Computed values

Compound & Space group & Case & experiment & Theory & Remark & Result \\
\hline
Sn2PbSi & P-6m2 & - & - & r2SCAN & - & mean atomic volume 32.5 Å^3/atom \\
FInMoO$_4$ & C2/m & +3% uniaxial strain along [001] & - & optB86b-vdW & - & theoretical bandgap 3.90 eV \\
O$_5$Sc$_2$Ti & Cmcm & - & - & PBEsol & - & E$_f$ -3.45 eV per atom \\
C$_6$La$_2$Rh$_3$Y & C2 & - & - & SevenNet-l3i5 (machine-learned potential) & - & G$_H$ 50.34 GPa; E$_{VRH}$ 134.1 GPa; maximum zone-centre vibrational frequency of the computational cell 1428 cm^-1; excess enthalpy over a mechanical mixture of Amm2 YRhC$_2$ and Amm2 LaRhC$_2$ 6.467 meV atom⁻¹; Hill-averaged Poisson ratio 0.332; v$_L$ (polycrystal) 5.324 km s⁻¹ \\
Sc2PdCu & P4/mmm & - & - & r2SCAN & - & mean atomic volume 17.4 Å^3/atom \\
CuPt-ordered AsIn$_2$Sb & - & - & - & PBEsol & - & bulk modulus B$_0$ 48 GPa \\
BiInNa$_2$S$_4$ & P2/m & - & - & PBEsol & - & theoretical bandgap 1.07 eV \\
In6P3AsSb2 & P3m1 & -0.5% uniaxial strain along [1-100] & - & PBEsol & - & energy relative to the unstrained structure 0.082 meV atom⁻¹; σ$_{uniaxial}$ (tensile > 0) -0.258 GPa \\
Cl$_6$Fr$_2$ScTl & Fm-3m & - & - & PBEsol & without LO-TO splitting & ω$_{max}$(Γ) 290 cm^-1 \\
BeHg$_3$Te$_4$ & I-42m & - & - & GAM & - & theoretical bandgap 0.00 eV \\
RbK5P2 & P3m1 & - & - & Hartree-Fock & - & single-crystal elastic constant C33 30.18 GPa; single-crystal elastic constant C44 5.26 GPa; Hill-averaged Poisson ratio 0.298; v$_L$ (polycrystal) 3.587 km s⁻¹; v$_t$ (polycrystal) 1.925 km s⁻¹; Debye temperature derived from elastic moduli 187.6 K \\
Au$_2$Nb$_3$ & I4/mmm & +2.4% biaxial strain in the (001) plane & - & HSE06 & - & theoretical bandgap 0.00 eV \\
CaPd$_2$Zn$_2$ & I4/mmm & - & - & PET-OMat-S (machine-learned potential) & - & bulk modulus B$_0$ 74 GPa \\
F$_2$LuO$_6$ScSe$_2$ & Pm & - & - & HSE06 & doubtful: the cell and its end members may not have kept one structure & excess enthalpy over a mechanical mixture of P21/m ScSeO$_3$F and P21/m LuSeO$_3$F 13.67 meV atom⁻¹ \\
Ni2In-type Mg2Sn & P63/mmc & - & - & LDA (VWN)+SOC & - & electronic DOS in a window of about ±0.2 eV centered on the Fermi energy 0.419 states/eV per atom \\
NiO$_3$Y & R-3c & on the lattice of LaNiO3 & unstrained NiO3Y (monoclinic perovskite, P21/c): ordered moment 0.7 μB (for Ni, Ni4+ site of charge-disproportionated structure) & MS1 & - & electronic DOS in a window of about ±0.2 eV centered on the Fermi energy 0.119 states/eV per atom; spin polarisation near the Fermi level 100 %; maximum site-projected spin moment 1.039 Bohr magnetons \\